Simulation summary

Task: estimate the rVV10 result for CCl3F3Sn (C2/m).
Answer: calculated smallest direct gap 3.346 eV

Task: estimate the GW (G0W0@r2SCAN) result for hexasodium disilicate (P2/c, No. 13) (+1% equibiaxial strain in (001)).
Answer: calculated smallest direct gap 6.216 eV

Task: estimate the HSE06 hybrid DFT result for CaZn3Se3Te (R3m).
Answer: calculated smallest direct gap 1.738 eV

Task: estimate the HSE06 hybrid DFT result for LiIn$_{5}$S$_{4}$Se$_{4}$ (P$\bar{4}$2m, No. 111).
Answer: calculated smallest direct gap 2.123 eV

Q: What does HSE06 hybrid DFT give for tetragonal calcium titanium oxide perovskite (uniaxial strain ∥ [100]: +0.8%)?
A: The calculated smallest direct gap is 3.813 eV, the energy relative to the unstrained cell is 0.478 meV/atom and the uniaxial stress, positive in tension is 2.066 GPa.
Measurements on unstrained CaTiO3 (orthorhombic perovskite, Pnma) find a smallest direct gap of 3.5 eV (Gamma-Gamma, approximate).

Task: estimate the HSE06 hybrid DFT result for scandium sesquisulfide (Fddd, No. 70) (uniaxial strain ∥ [001]: -1.6%).
Answer: calculated smallest direct gap 1.922 eV, hole mass (harmonic mean over directions) 0.420 m_e, energy relative to the unstrained cell 1.951 meV/atom and uniaxial stress, positive in tension -1.841 GPa
In experiments on unstrained Sc2S3 (Fddd), the band gap is 2.78 eV.

Task: estimate the DD-r2SCANH result for B2 caesium bromide (under biaxial strain of -2.4% in the (110) plane, other dimensions fixed).
Answer: calculated smallest direct gap 7.236 eV
Experiment gives unstrained CsBr (Pm-3m) a band gap of 7.3 eV.

Task: estimate the B3LYP result for Sr$_{2}$MgBi$_{2}$ (Cmc2$_{1}$, No. 36).
Answer: calculated smallest direct gap 1.517 eV

Q: What does HSE06 hybrid DFT give for monoclinic K2Cd2STeSe (Cm, no. 8)?
A: The calculated smallest direct gap is 2.257 eV.

Task: estimate the HSE06 hybrid DFT result for Al8P7As (Fmm2).
Answer: calculated smallest direct gap 2.243 eV

Q: What does DD-r2SCANH give for Ca4As2BrI (R-3m)?
A: The calculated smallest direct gap is 2.904 eV.

Task: estimate the DFT-LDA result for SnGeS$_{4}$ (P$\bar{4}$2c, No. 112).
Answer: calculated smallest direct gap 1.068 eV

Q: What does rVV10 give for RhC$_{6}$N$_{6}$H$_{3}$ (P$\bar{3}$1m, No. 162) (-1.2% equibiaxial strain in (0001))?
A: The calculated smallest direct gap is 5.109 eV.

Q: What does DFT (PBEsol) give for Pb2Sn2SeTe3 (C2/m) (remark: doubtful: the gap is so narrow that the bands may be crossed or inverted)?
A: The calculated smallest direct gap is 0.070 eV.

Q: What does MS-PBEl give for C$_{2}$H$_{4}$O$_{2}$SSe (Pc, No. 7)?
A: The calculated smallest direct gap is 3.941 eV.

Task: estimate the BLYP result for wurtzstannite copper zinc tin sulfide.
Answer: calculated smallest direct gap 0.347 eV

Task: estimate the HSE06 hybrid DFT result for Rb$_{2}$PdO$_{2}$ (Immm, No. 71).
Answer: calculated smallest direct gap 3.270 eV

Task: estimate the HSE06 hybrid DFT result for Sr2BiAsO2Te3 (Cm) (on the lattice of Sr2BiSbO2Te3).
Answer: calculated smallest direct gap 1.493 eV

Q: What does HSE06+D3 give for NaGaSe2 (Ibam)?
A: The calculated smallest direct gap is 2.826 eV and the hole mass (harmonic mean over directions) is 0.591 m_e.

Task: estimate the GW (G0W0@PBE) result for magnesium metastannate (P4mm, No. 99) (same cell size and shape as MgTiO$_{3}$).
Answer: calculated smallest direct gap 3.337 eV

Task: estimate the DFT-LDA result for C$_{18}$H$_{8}$Se$_{4}$ (P2$_{1}$/c, No. 14) (same cell size and shape as C$_{18}$H$_{8}$S$_{4}$).
Answer: calculated smallest direct gap 1.596 eV

Task: estimate the HSE06 hybrid DFT result for RbYbSe2 (P63/mmc) (remark: 4f levels left out).
Answer: calculated smallest direct gap 3.624 eV and hole mass (harmonic mean over directions) 0.498 m_e

Task: estimate the HSE06 hybrid DFT result for TlIrS2 (P63/mmc).
Answer: calculated smallest direct gap 1.540 eV, shear modulus (Hill average) 31.89 GPa, Young's modulus (Hill average) 84.17 GPa, elastic constant C11 166.5 GPa, elastic constant C12 62.41 GPa and elastic constant C13 47.79 GPa

Task: estimate the revM11 result for trigonal CdGeIn2O5 (P3m1, trigonal) (on the lattice of CdGeGa2O5).
Answer: calculated smallest direct gap 7.692 eV